Compound, Case, Theory, Remark, Result
Zr–O bond cleavage in Zr(OH)3-OZr(OH)3 (a cluster model of ZrO2) by HF2⁻ in aqueous solution, "6 additional explicit water molecules, 1 M etchant, pathway in which the metal first binds the incoming group", r2SCAN-D4/SMD//B3LYP-D4, "this method missed its lab check; includes the metal's uptake of water; the metal may hold too few waters; forms with a further bridge, which can be much lower, were left out", "G(reactant complex) − G(separated reactants) at 25 °C -98.4 kJ mol⁻¹; relative Gibbs energy of TS1 (Zr-F formation, 25 °C, separated reactants taken as zero) -67.3 kJ mol⁻¹; ΔG for forming the first intermediate, with the bond unbroken and a new non-water ligand on the metal, from the separate reactants at 25 °C -126.3 kJ mol⁻¹; Gibbs free energy of TS2 (Zr–F bond formation) relative to the separated reactants at 25 °C -93.8 kJ mol⁻¹; ΔG of the second intermediate vs. separated reactants (bond intact, new ligand other than H2O on the metal, 25 °C) -148.0 kJ mol⁻¹; Gibbs energy of the third transition state relative to the separated reactants (Zr-O forms and Zr-O breaks, 25 °C) -96.0 kJ/mol"
Ga–P oxidation by H2O2(aq) in GaP modeled as the Ga(OH)2(H2O)-PH2 cluster, "with 6 extra water molecules treated explicitly, 1 mol L⁻¹ etchant, oxidation via a multistep mechanism", LC-ωPBE-D3(BJ)/SMD//B3LYP-D4, this method missed its lab check; includes the metal's uptake of water; the metal may hold too few waters, "G(reactant complex) − G(separated reactants) at 25 °C -6.8 kJ mol⁻¹; relative Gibbs energy of TS1 (Ga-O formation, 25 °C, separated reactants taken as zero) 44.8 kJ mol⁻¹; ΔG for forming the first intermediate, with the bond unbroken and a new non-water ligand on the metal, from the separate reactants at 25 °C -5.8 kJ mol⁻¹; ΔG(separated reactants → TS2) at 25 °C (H transfer) 50.4 kJ mol⁻¹; ΔG of the second intermediate vs. separated reactants (bond intact, new ligand other than H2O on the metal, 25 °C) 8.7 kJ mol⁻¹; G_rel(TS3) referenced to separated reactants, P-O bond making, Ga-P and O-O bond breaking plus H transfer, 25 °C 109.2 kJ mol⁻¹"
reaction in which H3PO4 cleaves the B–O bond of the borosilicate glass model fragment B(OH)2-OSi(OH)3 in an aqueous medium, "6 extra explicit H2O, [etchant] = 1 M, associative pathway", PBE0-D3(BJ)/SMD//B3LYP-D4, this method missed its lab check, "G(reactant complex) − G(separated reactants) at 25 °C 0.4 kJ mol⁻¹; free energy of TS1 (B–O formation with H transfer) relative to the isolated reactants at 25 °C 40.8 kJ mol⁻¹; ΔG(INT) vs. separated reactants (adduct, 25 °C) 26.7 kJ mol⁻¹; Gibbs energy of the B–O cleavage/H-transfer transition state TS2 at 25 °C relative to the reactants at infinite separation 55.8 kJ mol⁻¹; relative Gibbs energy of the post-reaction complex (25 °C, separated reactants as zero) 34.2 kJ mol⁻¹"
Si–Ge bond cleavage in Si(GeH3)(OH)2-GeH3 (a cluster model of SiGe) by HF2⁻ in aqueous solution, "4 extra explicit H2O, [etchant] = 1 M, associative pathway", PBE0-D3(BJ)/SMD//B3LYP-D4, this method missed its lab check, "G(reactant complex) − G(separated reactants) at 25 °C 6.1 kJ mol⁻¹; relative Gibbs energy of TS1 (Si-F formation, 25 °C, separated reactants taken as zero) 46.8 kJ mol⁻¹; ΔG for forming the first intermediate, an adduct, from the separate reactants at 25 °C 29.9 kJ mol⁻¹; ΔG_TS2 relative to the free reactants (Si-Ge breaking, T = 25 °C) 34.1 kJ mol⁻¹; relative Gibbs energy ΔG of INT2 (bond cleaved, incoming group bound to the central atom, 25 °C, separated reactants as zero) 13.7 kJ mol⁻¹; G_rel of the 3rd TS (2 H transfers, T = 25 °C, separated reactants as reference) 15.4 kJ mol⁻¹"
HF2⁻ attack on the Si–N bond of Si(SiH3)2(NH2)–NHSiH3 (SiRN cluster model) in water, "3 extra explicit H2O, [etchant] = 1 M, associative pathway", PBE0-D3(BJ)/SMD//B3LYP-D4, this method missed its lab check, "G(reactant complex) − G(separated reactants) at 25 °C 23.6 kJ mol⁻¹; ΔG for forming the first intermediate, an adduct, from the separate reactants at 25 °C -15.5 kJ mol⁻¹; Gibbs free energy of TS2 (Si–F bond formation) relative to the separated reactants at 25 °C 42.7 kJ mol⁻¹; G(INT2, adduct) − G(separated reactants) at 25 °C 8.8 kJ mol⁻¹; free energy of adduct intermediate IM3 with respect to the isolated reactants at 25 °C 16.7 kJ mol⁻¹; TS4 Gibbs energy ΔG referenced to the separate reactants at 25 °C (transfer of hydrogen) 31.3 kJ mol⁻¹"
Si–N bond cleavage in SiF3-NHBH2 (a cluster model of SiBN) by HF2⁻ in aqueous solution, "3 extra explicit H2O, [etchant] = 1 M, associative pathway", ωB97M-V/SMD//B3LYP-D4, this method missed its lab check, "G(reactant complex) − G(separated reactants) at 25 °C 22.2 kJ mol⁻¹; ΔG for forming the first intermediate, an adduct, from the separate reactants at 25 °C -21.0 kJ mol⁻¹; G(INT2, adduct) − G(separated reactants) at 25 °C 28.6 kJ mol⁻¹; relative Gibbs energy of the post-reaction complex (25 °C, separated reactants as zero) -99.0 kJ mol⁻¹"
the aqueous cleavage of the Si-C bond of Si(OH)2F-CH2SiH3 (a cluster model of SiC or SiCO) by two HF, "3 further explicit waters, etchant at 1 mol/L, its parts already together, associative path", r2SCAN-D4/SMD//B3LYP-D4, this method missed its lab check, "G(reactant complex) − G(separated reactants) at 25 °C 17.4 kJ mol⁻¹; relative Gibbs energy of TS1 (Si-F formation, 25 °C, separated reactants taken as zero) 46.3 kJ mol⁻¹; ΔG for forming the first intermediate, an adduct, from the separate reactants at 25 °C 23.4 kJ mol⁻¹; G_rel of TS2 (Si–F forming, 3 × H transfer, 25 °C, zero at isolated reactants) 94.2 kJ mol⁻¹; G(INT2, adduct) − G(separated reactants) at 25 °C 22.6 kJ mol⁻¹; G_rel(TS3) referenced to separated reactants, Si-C bond cleavage plus H transfer, 25 °C 123.0 kJ mol⁻¹"
"Si-N hydrolysis in Si(OSiH3)(NH2)2-NHSiH3 (SiON cluster model, aqueous, NH3-assisted)", "3 extra explicit H2O, [etchant] = 1 M, associative pathway", ωB97M-V/C-PCM//B3LYP-D4, this method missed its lab check, "G(reactant complex) − G(separated reactants) at 25 °C 30.1 kJ mol⁻¹; relative Gibbs energy of TS1 (Si-O formation, 25 °C, separated reactants taken as zero) 56.5 kJ mol⁻¹; ΔG for forming the first intermediate, an adduct, from the separate reactants at 25 °C 52.8 kJ mol⁻¹; G(INT2, adduct) − G(separated reactants) at 25 °C 55.2 kJ mol⁻¹; free energy of adduct intermediate IM3 with respect to the isolated reactants at 25 °C 6.2 kJ mol⁻¹; TS4 Gibbs energy ΔG referenced to the separate reactants at 25 °C (transfer of hydrogen) 60.3 kJ mol⁻¹"
the aqueous cleavage of the Ga-O bond of GaF2(H2O)-OGa(OH)2(H2O) (a cluster model of Ga2O3) by acid hydrolysis with H3O⁺, "3 further explicit waters, etchant at 1 mol/L, hydrolysis", LC-ωPBE-D3(BJ)/SMD//B3LYP-D4, "this method missed its lab check; includes the metal's uptake of water; the metal may hold too few waters; forms with a further bridge, which can be much lower, were left out", "G(reactant complex) − G(separated reactants) at 25 °C -24.8 kJ mol⁻¹; relative Gibbs energy of the post-reaction complex (25 °C, separated reactants as zero) -12.8 kJ mol⁻¹"
the aqueous cleavage of the Mo-O bond of MoO2(OH)-OMoO2OH (a cluster model of MoO3) by HF, "4 further explicit waters, etchant at 1 mol/L, a path on which the metal first binds the new group", PBE0-D3(BJ)/SMD//B3LYP-D4, "this method missed its lab check; includes the metal's uptake of water; the metal may hold too few waters; forms with a further bridge, which can be much lower, were left out", "G(reactant complex) − G(separated reactants) at 25 °C 22.3 kJ mol⁻¹; free energy of TS1 (Mo–F formation with H transfer) relative to the isolated reactants at 25 °C 28.5 kJ mol⁻¹; relative free energy of the pre-cleavage intermediate carrying a new non-aqua ligand on the metal (25 °C, sum of isolated reactants set to zero) -19.2 kJ mol⁻¹; Gibbs energy of the Mo–O cleavage/H-transfer transition state TS2 at 25 °C relative to the reactants at infinite separation 31.1 kJ mol⁻¹; relative Gibbs energy of the post-reaction complex (25 °C, separated reactants as zero) 24.5 kJ mol⁻¹"
cleavage of the Si–O bond by H3PO4 in water for the Si(OH)3-OSi(OH)3 cluster model of SiO2, "2 extra explicit H2O, [etchant] = 1 M, associative pathway", LC-ωPBE-D3(BJ)/SMD//B3LYP-D4, this method missed its lab check, "G(reactant complex) − G(separated reactants) at 25 °C 3.3 kJ mol⁻¹; relative Gibbs energy of TS1 (Si-O formation, 25 °C, separated reactants taken as zero) 43.5 kJ mol⁻¹; ΔG for forming the first intermediate, an adduct, from the separate reactants at 25 °C 38.9 kJ mol⁻¹; ΔG(separated reactants → TS2) at 25 °C (H transfer) 58.1 kJ mol⁻¹; G(INT2, adduct) − G(separated reactants) at 25 °C 50.7 kJ mol⁻¹; relative Gibbs energy of TS3 (Si-O scission, 25 °C, separated reactants = 0) 72.3 kJ mol⁻¹"
F⁻ attack on a SiH2(GeH3)-OH cluster representing SiGe with Si–O bond rupture in aqueous medium, "3 extra explicit H2O, [etchant] = 1 M, associative pathway", r2SCAN-D4/SMD//B3LYP-D4, this method missed its lab check, "G(reactant complex) − G(separated reactants) at 25 °C 15.2 kJ mol⁻¹; ΔG(INT) vs. separated reactants (adduct, 25 °C) 31.1 kJ mol⁻¹"